Calculations on Ni2GeMoRe2O14 (P-31c) with r²SCAN+U+rVV10 yield a bulk modulus K of 64 GPa.

Calculations on Rh₂Mn₂Sb (P3̄m1, #164) with DFT (r2SCAN) yield a bulk modulus K of 133 GPa.

Calculations on VAg₃Se₄ (P4̄3m, #215) with DFT (r2SCAN) yield a bulk modulus K of 22 GPa.

With r²SCAN+rVV10, we obtain for Tc₃Mo₂WRbCsSb₃Se₃ (P2₁/m, #11) a bulk modulus K of 34 GPa.

Calculations on Sn₃Zr₅ (P6₃/mcm, #193) with DFT (r2SCAN) yield a bulk modulus K of 111 GPa.

Calculations on Ni₄Si₇P (P4̄3m, #215) with DFT (r2SCAN) yield a bulk modulus K of 160 GPa.

With DFT (r2SCAN), we obtain for TiHgO₃ (P1̄, #2) a bulk modulus K of 91 GPa.

As measured, TiBaO3 (tetragonal, P4mm) has a bulk modulus of 177 GPa (polycrystal, 293 K). Calculations on TiBaO₃ (P6₃/mmc, #194) with DFT (r2SCAN) yield a bulk modulus K of 133 GPa.

With r²SCAN+rVV10, we obtain for CdGe₁₁Se₁₂ (Pmc2₁, #26) a bulk modulus K of 28 GPa.

Calculations on Al₃Fe₂ (I4/mmm, #139) (NM calculation) with DFT (r2SCAN) yield a bulk modulus K of 172 GPa.

Calculations on tetragonal CuSrO₂ with r²SCAN+U yield a bulk modulus K of 123 GPa.

Calculations on TlV3O8 (P21/m) with DFT (r2SCAN) yield a bulk modulus K of 32 GPa.

With DFT (r2SCAN), we obtain for RuAcGe (P4/nmm, #129) a bulk modulus K of 57 GPa.

Calculations on Nb₃Sc₁₁O₂₄ (P1, #1) with DFT (r2SCAN) yield a bulk modulus K of 182 GPa.

With DFT (r2SCAN), we obtain for AlNi₆Mo₄Si (R3̄m, #166) a bulk modulus K of 252 GPa.

Calculations on TaNdO₄ (P2₁/c, #14) with DFT (r2SCAN) yield a bulk modulus K of 153 GPa.

With DFT (r2SCAN), we obtain for PtRb₂TeO₅ (Cmcm, #63) a bulk modulus K of 77 GPa.

With r²SCAN+U, we obtain for CrMn₂SbO₆ (P2₁/c, #14) a bulk modulus K of 194 GPa.

With r²SCAN+rVV10, we obtain for ZnInO(PO4) (C2/c) a bulk modulus K of 151 GPa.

With DFT (r2SCAN), we obtain for BiPt₂Y₃Pr₂ (I4̄2m, #121) a bulk modulus K of 60 GPa.

Calculations on Ru2GaAs (P21) with r²SCAN+rVV10 yield a bulk modulus K of 187 GPa.

Calculations on Ag₁₂Te (P4/nmm, #129) with r²SCAN+rVV10 yield a bulk modulus K of 96 GPa.

With DFT (LDA), we obtain for ScTiPd2Sn2 (P-4m2) a bulk modulus K of 127 GPa.

Calculations on Zr₃YN₄ (Pm3̄m, #221) with DFT (LDA) yield a bulk modulus K of 258 GPa.

With DFT (r2SCAN), we obtain for Ga₂ZnPt₃ (P4/mmm, #123) a bulk modulus K of 195 GPa.

With r²SCAN+U, we obtain for Re₂NiO₈ (P2₁3, #198) a bulk modulus K of 54 GPa.

With DFT (r2SCAN), we obtain for Pd₃NiGe₃As (Pm, #6) a bulk modulus K of 134 GPa.

With DFT (r2SCAN), we obtain for RbMnZnAs2 (I-4m2) a bulk modulus K of 31 GPa.

Calculations on Cu₂FeMn₄V₅ (Pmma, #51) with DFT (r2SCAN) yield a bulk modulus K of 107 GPa.

Calculations on AuBiS₂ (P3₁21, #152) with r²SCAN+rVV10 yield a bulk modulus K of 32 GPa.

With r²SCAN+rVV10, we obtain for Zn4Be12Se15 (I-43m) a bulk modulus K of 74 GPa.

Calculations on Zr3Be5Si (P-6m2) with DFT (r2SCAN) yield a bulk modulus K of 131 GPa.